Calculated properties

Task: estimate the r²SCAN result for Y2NbRh3 (R-3m).
Answer: absorption of a small sphere in water (400 to 700 nm) 13 μm²/μm³ and absorption of a small sphere in water (700 to 1350 nm) 4.9 μm²/μm³

Q: What does r²SCAN give for LaY2Rh9 (R-3m, rhombohedral)?
A: The absorption of a small sphere in water (400 to 700 nm) is 12 μm²/μm³ and the absorption of a small sphere in water (700 to 1350 nm) is 3.1 μm²/μm³.

Q: What does r²SCAN give for Sc4C7 (P21/c, monoclinic)?
A: The absorption of a small sphere in water (400 to 700 nm) is 13 μm²/μm³ and the absorption of a small sphere in water (700 to 1350 nm) is 2.6 μm²/μm³.

Task: estimate the r²SCAN result for MgRh3Ga2 (P-3m1).
Answer: absorption of a small sphere in water (400 to 700 nm) 16 μm²/μm³ and absorption of a small sphere in water (700 to 1350 nm) 6.4 μm²/μm³

Q: What does r²SCAN give for Sr2Zn3In5 (P-4m2, tetragonal)?
A: The absorption of a small sphere in water (400 to 700 nm) is 12 μm²/μm³ and the absorption of a small sphere in water (700 to 1350 nm) is 5.1 μm²/μm³.

Q: What does r2SCAN+rVV10 give for Cu2CdGeTe2Se2 (Fmm2)?
A: The absorption of a small sphere in water (400 to 700 nm) is 8.1 μm²/μm³ and the absorption of a small sphere in water (700 to 1350 nm) is 4.1 μm²/μm³.

Task: estimate the r²SCAN result for SrPd2P2 (I4/mmm, tetragonal).
Answer: absorption of a small sphere in water (400 to 700 nm) 19 μm²/μm³ and absorption of a small sphere in water (700 to 1350 nm) 11 μm²/μm³

Task: estimate the r²SCAN result for A15 Mo.
Answer: absorption of a small sphere in water (400 to 700 nm) 9.3 μm²/μm³ and absorption of a small sphere in water (700 to 1350 nm) 2.5 μm²/μm³

Q: What does r²SCAN give for Cu7Ag (Pmmm)?
A: The absorption of a small sphere in water (400 to 700 nm) is 29 μm²/μm³ and the absorption of a small sphere in water (700 to 1350 nm) is 1.1 μm²/μm³.

Q: What does r²SCAN give for Pd3Cd2In2 (R-3m, rhombohedral)?
A: The absorption of a small sphere in water (400 to 700 nm) is 31 μm²/μm³ and the absorption of a small sphere in water (700 to 1350 nm) is 2.3 μm²/μm³.

Q: What does r²SCAN give for Ca5Ag4 (C2/m, monoclinic)?
A: The absorption of a small sphere in water (400 to 700 nm) is 51 μm²/μm³ and the absorption of a small sphere in water (700 to 1350 nm) is 5.2 μm²/μm³.

Q: What does r²SCAN give for La2AuGe3 (Imm2, orthorhombic)?
A: The absorption of a small sphere in water (400 to 700 nm) is 15 μm²/μm³ and the absorption of a small sphere in water (700 to 1350 nm) is 6.0 μm²/μm³.

Q: What does r²SCAN give for Sc4Mg3Ru (P4/mmm, tetragonal)?
A: The absorption of a small sphere in water (400 to 700 nm) is 21 μm²/μm³ and the absorption of a small sphere in water (700 to 1350 nm) is 6.2 μm²/μm³.

Q: What does r²SCAN give for BaCu2Ga (Pmmn, orthorhombic)?
A: The absorption of a small sphere in water (400 to 700 nm) is 31 μm²/μm³ and the absorption of a small sphere in water (700 to 1350 nm) is 5.3 μm²/μm³.

Task: estimate the r²SCAN result for NaZnSb (P4/nmm, tetragonal).
Answer: absorption of a small sphere in water (400 to 700 nm) 5.6 μm²/μm³ and absorption of a small sphere in water (700 to 1350 nm) 0.36 μm²/μm³

Task: estimate the r²SCAN result for Hf3NbGa2 (Cmmm, orthorhombic).
Answer: absorption of a small sphere in water (400 to 700 nm) 12 μm²/μm³ and absorption of a small sphere in water (700 to 1350 nm) 4.8 μm²/μm³

Q: What does r²SCAN give for La6AgAl5 (Cmmm, orthorhombic)?
A: The absorption of a small sphere in water (400 to 700 nm) is 15 μm²/μm³ and the absorption of a small sphere in water (700 to 1350 nm) is 3.8 μm²/μm³.

Q: What does r²SCAN give for BaMg2NiIn (P4/mmm, tetragonal)?
A: The absorption of a small sphere in water (400 to 700 nm) is 14 μm²/μm³ and the absorption of a small sphere in water (700 to 1350 nm) is 5.4 μm²/μm³.

Task: estimate the r²SCAN result for Ag4Se2F (Cmcm).
Answer: absorption of a small sphere in water (400 to 700 nm) 11 μm²/μm³ and absorption of a small sphere in water (700 to 1350 nm) 13 μm²/μm³

Task: estimate the r²SCAN result for NbPtCu (P-6m2, hexagonal).
Answer: absorption of a small sphere in water (400 to 700 nm) 10 μm²/μm³ and absorption of a small sphere in water (700 to 1350 nm) 5.3 μm²/μm³

Task: estimate the r²SCAN result for LaRhP (P213).
Answer: absorption of a small sphere in water (400 to 700 nm) 15 μm²/μm³ and absorption of a small sphere in water (700 to 1350 nm) 4.3 μm²/μm³

Task: estimate the r²SCAN result for Pt3Sn2Sb (Cmcm).
Answer: absorption of a small sphere in water (400 to 700 nm) 19 μm²/μm³ and absorption of a small sphere in water (700 to 1350 nm) 5.9 μm²/μm³

Task: estimate the r²SCAN result for ThSiH (Cmcm, orthorhombic).
Answer: absorption of a small sphere in water (400 to 700 nm) 17 μm²/μm³ and absorption of a small sphere in water (700 to 1350 nm) 5.7 μm²/μm³

Task: estimate the r²SCAN result for colusite Cu13Ge3WS16.
Answer: absorption of a small sphere in water (400 to 700 nm) 12 μm²/μm³ and absorption of a small sphere in water (700 to 1350 nm) 2.0 μm²/μm³